Simulation summary

compound, space group, functional, average volume per atom [Å³ per atom]
RaI2O6, C2/c, GGA-PBE, 21
MgMnO2(OH)2, Pm, r²SCAN, 8